{"compound": "CaNi3ZnAl", "space_group": "P2/m, No. 10", "method": "HISS", "bulk modulus [GPa]": 107}